{"compound": "trigonal Hg3Zn3Se4Te2", "space_group": "P3m1", "system": "-4.5% uniaxial strain along [0001]", "method": "MACE-MPA-0+D3(BJ) (machine-learned potential)", "mean atomic volume [Å³/atom]": 27.5}
{"compound": "triclinic C11H20P2O3", "space_group": "P1", "method": "rVV10", "formation enthalpy [eV/atom]": -0.29}